DFT results

Calculations on interstitial N in bixbyite In2O3 [Ia-3] (charge +1, spin 1, about C1 symmetry, nucleus: In with 5 O at 2.08 to 2.20 Å and 1 N at 2.25 Å, 2.25 Å from the atom with the most spin) with HSE (remark: the isotropic part lacks core polarization) yield a principal ¹¹⁵In hyperfine coupling constant of smallest magnitude of 6.94 MHz, an A(¹¹⁵In) principal value (second largest in magnitude) of 7.93 MHz and an A(¹¹⁵In) principal value (largest in magnitude) of 39.8 MHz.

With HSE, we obtain for silicon at the gallium position neighboring the indium vacancy in IGZO [P2/m] (Ga and Zn ordered in rows, charge -1, spin 1/2, on the In site with 6 O at a mean 2.19 Å, about C1 symmetry, nucleus: In with 6 O at 2.09 to 2.25 Å, 2.24 Å from the atom with the most spin) (remark: the isotropic part lacks core polarization) a principal ¹¹⁵In hyperfine coupling constant of smallest magnitude of -68.1 MHz, an A(¹¹⁵In) principal value (second largest in magnitude) of -69.4 MHz and an A(¹¹⁵In) principal value (largest in magnitude) of -75.1 MHz.